Calculated properties

| compound | symmetry | case | functional | remark | result |
|---|---|---|---|---|---|
| rupture of the Si–O linkage of Si(OH)F2-OH by H3PO4 acting together with H3O⁺ in water | - | 3 further explicit waters, etchant at 1 mol/L, its parts already together, associative path | ωB97M-V/SMD//B3LYP-D4 | this method missed its lab check; the change with temperature is unreliable | Gibbs free energy of activation ΔG‡ at 80 °C for the greatest climb from the reactants or any previously reached minimum 57.7 kJ mol⁻¹; base-10 logarithm of the per-bond Eyring rate in s⁻¹ at 80 °C and a pre-associated etchant concentration of 1 mol L⁻¹ 4.3; Gibbs free energy of activation ΔG‡ at 160 °C for the greatest climb from the reactants or any previously reached minimum 75.6 kJ mol⁻¹; base-10 logarithm of the per-bond Eyring rate in s⁻¹ at 160 °C and a pre-associated etchant concentration of 1 mol L⁻¹ 3.8 |
| surface reaction N2H4* → NH2NH* + H* over Rh(111) at a Me-amd coverage of 2.5 per nm² | - | 1.57 nm² cell, Me-amd: N,N'-dimethylacetamidinate | RPBE//rev-vdW-DF2 | any barrier to entering the layer is left out | energy of the activated complex relative to the reactant in the gas phase 0.81 eV |
| GaN | - | iron atom occupying a gallium lattice site complexed with a phosphorus atom occupying a nitrogen lattice site (Fe(Ga)–P(N)), in its lowest form at each charge | r²SCAN | not checked against measurements | ΔV_rel (q = +1, EF = EV) 13.0 Å^3; relaxation volume at charge +1, Fermi level at the bottom of the conduction band 18.7 Å^3; biaxial strain coefficient of the formation energy ((001) plane, tensile strain positive) in charge state +1, Fermi energy at the valence-band maximum -360 meV/%; dE_f/dε (uniaxial stress ∥ [100], tensile ε > 0, q = +1, EF = E_VBM) -122 meV/% |
| F on O's site in amorphous InGaZnO4 of low density (5.24 g/cm³) | - | - | DD-PBE0 | a learned potential made the glass; not checked against measurements | standard deviation over sites of the Fermi level, counted upwards from the conduction band minimum, at which the ion takes two electrons and parts into a neutral O vacancy and a distant ion (charge +1) 0.20 eV |
| SiO2(101) (α-cristobalite, 4.9 single silanols/nm²) | - | band of the Si-O stretch of OH bonded to Si (mixed with the motion of the slab's own bonds; the higher in wavenumber of 2 such; 2 modes per cell) at the reacting site after the step Ru(chd)(CO)3 → Ru(chd)(CO)2* + CO (chd = 1,3-cyclohexadiene), 1.6 nm² cell | r2SCAN+rVV10 | such values missed their lab check in r2SCAN+rVV10; the product may have lower forms | intensity-weighted band center in the harmonic approximation 968 cm⁻¹; vibrational wavenumber in the harmonic approximation with hydrogen exchanged for deuterium 950 cm⁻¹ |
| baddeleyite-type HfO2 | - | scandium atom occupying a hafnium lattice site complexed with a zirconium atom occupying a hafnium lattice site (Sc(Hf)–Zr(Hf)), charge 0, spin 1/2, about C1 symmetry, nucleus: Zr with 7 O at 2.02 to 2.28 Å, part of the defect, 3.77 Å from the atom with the most spin | HSE | the isotropic part lacks core polarization | Zr-91 spin-dipolar hyperfine constant A_dip (A∥ = A_iso + 2A_dip) -0.09 MHz |
| reaction Rh(CH2CHCH2)(CO)2* → Rh(CH2CHCH2)(CO)* + CO* on Si-terminated MnP-type RhSi(011) (axes b < a < c) precovered with 12.6 H per nm² | - | 1.58 nm² cell | harmonic transition-state theory on r2SCAN+rVV10//rev-vdW-DF2 | the same calculation in rev-vdW-DF2 missed its lab check on clean surfaces' barriers; the surface itself rearranges; the layer rearranges into a higher form than its reference, and a lower one may exist; no saddle was found on the path; may be too fast, as any rise to the separated fragments isn't counted | log10(reaction probability per collision from the gas) at 300 °C, site blocking by the layer ignored -2.9 |
| initial complex formed between BCl3 and GeH2 in the gas phase en route to the insertion product BCl2GeH2Cl | - | singlet | ωB97M-V//ωB97X-D3(BJ) | not checked against measurements | relative enthalpy at 298 K (vs. separated reactants) -70.5 kJ mol⁻¹ |
| Er-doped polar orthorhombic Hf0.5Zr0.5O2 (Pca2₁) with Er on 6.25% of cation sites and charge-compensating vacancies on 1.56% of O sites | - | clamped to the polar phase's (111) plane at -2% biaxial strain, in its own lowest orientation, one quasi-random Hf15Zr15Er2O63 cell | HSE06 on r2SCAN+rVV10 geometries | not checked against measurements | relative energy with respect to the ferroelectric Pca2_1 film -0.7 meV per formula unit |
| Ru | P6_3/mmc, no. 194 | Ti-O pair (Ti on Ru's site and interstitial O), 96-site supercell, 2.74 Å apart, sharing 3 host neighbours, O beside 4 Ru | r²SCAN | - | V_rel(pair) − ΣV_rel(isolated defects) -0.1 Å^3; greatest distance moved by a host atom 0.34 Å; partial charge on titanium from Bader analysis 1.41 e; nearest Ti–Ru separation 2.65 Å; off-centre shift of titanium relative to its lattice site 0.02 Å; partial charge on oxygen from Bader analysis -0.97 e |
| bare (100)-oriented MgO surface | - | ordered monolayer of the carboxylic acid C7H6O2 (R-COOH → RCOO* + H*, R = phenyl, H* on a surface anion), 3.25 molecules per nm², 2 per cell | rev-vdW-DF2 | this kind of calculation missed its lab check; such changes were mostly too negative | coating-induced work function change Δφ from the vacuum level shift under flat-band conditions 0.45 eV |
| the aqueous cleavage of the Ge-N bond of GeF3-NHGe(OH)3 (a cluster model of the oxidised surface of a nitride of Ge) by acid hydrolysis with H3O⁺ | - | 3 further explicit waters, etchant at 1 mol/L, associative path | ωB97M-V/SMD//B3LYP-D4 | this method missed its lab check; in ωB97M-V/SMD it lies below a neighboring minimum, so is no barrier from that side; probably too high, as the hydronium must stay beside the bond | ΔG_TS1 relative to the sum of the isolated reactants (Ge–O bond making, T = 25 °C) 33.0 kJ mol⁻¹; Gibbs free energy of TS3 (H transfer) relative to the separated reactants at 25 °C 1.0 kJ mol⁻¹ |
| Zr at one N site 2.1 Å deep in the TiN(100) slab | - | Zr relaxes off the site | BEEF-vdW on rescaled rev-vdW-DF2 geometries | the same calculation in rev-vdW-DF2 missed its lab check on pure metals; metastable, as a structure with a displaced host atom lies over 1 eV lower | E_f(Zr_N) with μ_Zr from bulk Zr and μ_N = E(NH3, g) − 3/2 E(H2) 11.06 eV; energy of segregation from the corresponding site 4.3 Å deep to this site (negative if favorable) 0.43 eV |
| Si(110) with 100% of its topmost atoms present as Si–H (one H each) | - | those unreacted Si-H bonds that were held in place (9 per cell) around the step Si-H* + SiMe3(NMe2) → Si-SiMe3* + HNMe2, 1.3 nm² cell | finite-field PBEsol | not checked against measurements; the product may have lower forms; each bond is taken as a local mode | total integrated IR intensity of their stretching bands after the step (out-of-plane polarization) 57 km/mol |
| beta-Ga2O3 | - | palladium atom occupying a gallium lattice site (Pd(Ga)), on the Ga site with 6 O neighbours at a mean 2.00 Å, net spin 0 μB at charge +1 and 1 μB at charge 0 | DD-r2SCAN | such values missed their lab check | vertical PL energy, conduction band electron captured by the defect at q = +1 1.35 eV; vertical defect-to-conduction-band transition energy, initial charge 0 3.94 eV |
| bilayer of α-In2Se3-type Ga2Te3 (fourfold side down) sliding from AbBcA BaAcB to AbBcA CbBaC stacking | - | sites lettered from the bottom, anions in capitals | LDA | not checked against measurements; rough, as the gap is nearly or fully closed; a layer's own planes slip at some shifts, so it may keep its form only by symmetry; the LDA lacks long-range dispersion | interlayer binding energy (in AbBcA CbBaC stacking) 14.47 meV/Å² |